First-principles data

C14H9LaN2O10 (P-1, triclinic) was studied in r2SCAN+rVV10, where its elastic modulus c24 equals -14.6 GPa, its elastic modulus c25 equals -16.2 GPa, its elastic modulus c26 equals 13.0 GPa, its elastic modulus c34 equals 1.6 GPa, its elastic modulus c35 equals -33.1 GPa and its elastic modulus c36 equals 1.3 GPa.
Within r2SCAN, SrPt2As2 (P21/c) is found to have an elastic modulus c46 of 0.8 GPa.